DFT-r2SCAN run on BeGaAlSe4 in I-4, -0.8% biaxial strain in the (001) plane finished: cell volume per atom = 22.3 Å^3/atom
PET-MAD-S 1.6 (machine-learned potential) run on VZrHfN3 in P-6m2, hexagonal finished: cell volume per atom = 10.7 Å^3/atom
PET-OMat-S (machine-learned potential) run on Sr3Al2As3P in C2, +2.4% uniaxial strain along [100] finished: cell volume per atom = 27.2 Å^3/atom
DFT-PBEsol run on ordered Ta0.8Nb0.2N in P-6m2, hexagonal finished: cell volume per atom = 10.6 Å^3/atom